First-principles data

PET-OMAD-S (machine-learned potential) run on Ta4WZrC6 (P3m1, #156) finished: ΔHf = -0.61 eV/atom
LAK run on TaNbP2 (Imm2, #44), Imm2 order with 17% unlike pairs (remark: doubtful: it includes the strain energy of another functional's geometry) finished: ΔHf = -0.97 eV/atom